Computed values

According to r2SCAN, In3 Ru1 Y4 (P4/mmm, No. 123) has an Y 4d orbital occupancy per atom of 2.1, a band center ε_4d − E_F of occupied Y states of -1.95 eV, a Ru 4d orbital occupancy per atom of 7.4, a band center ε_4d − E_F of occupied Ru states of -1.90 eV, an In 5s orbital occupancy per atom of 1.2 and a band center ε_5s − E_F of occupied In states of -5.82 eV.
According to r2SCAN, KVO2(SeO4)·3H2O (P2_1, No. 4) has a K 3p orbital occupancy per atom of 6.0, a mean energy of the filled potassium 3p states measured from the valence band edge of -10.46 eV, a V 3d orbital occupancy per atom of 2.9, a mean energy of the filled vanadium 3d states measured from the valence band edge of -2.62 eV, a H 1s orbital occupancy per atom of 0.4 and a mean energy of the filled hydrogen 1s states measured from the valence band edge of -6.31 eV.
According to r2SCAN + spin-orbit coupling, double perovskite Sr2CoNbO6 (Fm-3m, No. 225) has a valence-band spin-splitting energy of 0.00 meV, a spin-splitting parameter α of the valence band of 0.00 eV Å, a CB spin splitting of 0.00 meV and a SOC-induced spin-splitting parameter α (conduction band) of 0.00 eV Å.
At the r2SCAN+U shifted to the HSE06 gap level, F5 O7 V4 (P1, No. 1) shows a refractive index at 589 nm for light polarized at 23° to a of 2.17, a n at 589 nm along the indicatrix axis 27° from the crystallographic c axis of 2.20 and a refractive index at 589 nm in a direction 19° from the b axis of 2.41.